Calculated properties

amorphous Ga-Zn oxide (Ga:Zn = 1:2), O atom (bonded to 1 Ga and 2 Zn; 3.00 Å from the defect) at an O vacancy (charge 0; the missing O was bonded to 1 Ga and 2 Zn; nearest metals Zn at 1.3 Å, Ga at 1.6 Å, Zn at 1.7 Å, Zn at 3.4 Å and Ga at 3.5 Å) / r2SCAN (remark: such values missed their lab check; a learned potential made the glass) / electric quadrupole coupling constant C_Q of the O-17 nucleus 5.55 MHz / asymmetry parameter of the nuclear quadrupole interaction 0.55
gas-phase reaction of CoCl2 with N2H4 giving the oxidative-addition product Co(NH2)2Cl2 / ωB97M-V on a saddle from the learned potential OrbMol-v2 (remark: not checked against measurements; DFT didn't confirm this saddle) / transition-state electronic energy relative to the separated reactants (quartet path, step 2 of 2) 115.6 kJ/mol / transition-state electronic energy relative to the separated reactants (sextet path) 414.8 kJ/mol
rhodium (Rh) (space group Fm-3m, No. 225), solute element Ru at the (111)-oriented free surface, substitutional Ru in the Rh edge row of a close-packed step (type B, triangular microfacet), Ru–Ru spacing 8.0 Å along the step, unreconstructed vicinal (332) with 12.3 Å terraces / PBEsol (remark: converged only to about 0.04 eV) / WF shift vs. the pristine surface 0.08 eV
monoclinic hafnium oxide, La_{Hf}-Cu_{i} associate, total magnetic moment 1 μB for q = -1 and 0 μB for q = -2 / HSE06 (remark: one charge is never the lowest (negative U); the host also self-traps holes; such values missed their lab check) / PL FWHM (0 K, hole capture, initial charge -2) 0.50 eV
lithium aluminide (LiAl) (space group Fd-3m, No. 227), C_{i}-V_{Li} associate, in a hole beside the vacant site / PBEsol + defect scattering theory (remark: not checked against measurements; may depend on the cell's size) / residual resistivity per atomic percent in the dilute limit 113 μΩ cm per at.%
wurtzite aluminum nitride, Li_{Al}-Y_{Al} associate, charge -1, spin 1/2, about Cs symmetry, nucleus: Al with 4 N at 1.84 to 1.91 Å, 4.67 Å from the atom with the most spin, mean of 2 alike / r2SCAN on HSE06 geometries / ²⁷Al quadrupolar coupling constant -3.55 MHz / spin density integrated over the atom's Voronoi cell 0.004 electrons
cubic zinc selenide, V_{Zn} center, ground-state configuration in each charge state / HSE06 (remark: not checked against measurements) / relaxation volume (charge state -1, electron reservoir at the VBM) -9.6 Å³ / trace of the relaxation volume tensor for q = -1, E_F at the CBM -21.2 Å³ / dΔE_f/dε for (001) in-plane biaxial strain (positive in tension), q = -1, ε_F = 0 at the VBM 32 meV/% / minimum ∂E_form/∂ε over orientations, uniaxial tension along [110] with lateral relaxation, charge state -1, Fermi level at E_v 3 meV/% / max. dE_f/dε over orientations (uniaxial stress ∥ [110], tensile ε > 0, q = -1, E_F = E_VBM) 29 meV/%
B3 aluminum phosphide, Pd_{Al} center / HSE06 / highest stable charge q 1 e
Si(CH2SiH3)(OH)2-NHSiH3 + NH4⁺/F⁻ (aqueous Si–N cleavage, SiCN cluster model), associative mechanism, 3 additional explicit waters, preformed etchant complex at 1 mol/L / PBE0-D3(BJ)/SMD//B3LYP-D4 (remark: this method missed its lab check; ωB97M-V's Si-N barriers are far below those from measured etch rates) / Δ‡G at 25 °C (greatest increase from the reactants or any preceding local minimum) 53.5 kJ/mol / base-10 logarithm of the per-bond Eyring rate in s⁻¹ at 25 °C and a pre-associated etchant concentration of 1 mol L⁻¹ 3.4
clean bixbyite Y2O3(111) surface, surface Y atom (bonded to 5 O, and to O of the adsorbate; 1.2 Å below the adsorbate-free surface's top heavy atom; one of 2 alike) beside intact adsorbed HCOOH, surface concentration Γ = 0.52 nm⁻² / r2SCAN+rVV10 (remark: at best metastable, as a reacted form is lower) / shortest Y–O bond 2.17 Å / longest Y–O bond length 2.42 Å / interatomic distance of the Y-O bond (substrate to adsorbate) 2.27 Å
a-InGaO (In:Ga = 2:1), In atom (bonded to 4 O; to 5 O without the defect; 2.23 Å from the defect) at an O vacancy with one H 4.3 Å away (charge -1; as H on metal; the missing O was bonded to 2 In and 1 Ga; the metals nearest to the vacant site are In at 1.8 Å, In at 2.0 Å, In at 2.2 Å, In at 2.3 Å and In at 3.8 Å) / r2SCAN (remark: not checked against measurements; a learned potential made the glass; it may ionize in a larger cell; metals trap two of the electrons, and in HSE06 such forms are almost never as stable as charge +1; without the cell's charged background, about 0.2 eV higher per unit of positive charge; with the core hole its sign may differ) / initial-state contribution to the In 1s binding energy shift from the average over In atoms in the defect-free film 0.29 eV / initial-state contribution to the In 1s binding energy shift, referenced to the same atom with no defect present 0.25 eV
a-In–Ga–Zn–O with cation ratio In:Ga:Zn = 1:4:1, O atom (bonded to 1 In and 2 Ga; 3.60 Å from the defect) at interstitial H (charge +1; as a hydroxyl; nearest metals Zn at 2.4 Å, Ga at 2.6 Å, In at 2.7 Å, Ga at 2.9 Å and Ga at 3.3 Å) / r2SCAN (remark: such values missed their lab check; a learned potential made the glass) / electric quadrupole coupling constant C_Q of the O-17 nucleus 6.05 MHz / asymmetry parameter of the nuclear quadrupole interaction 0.49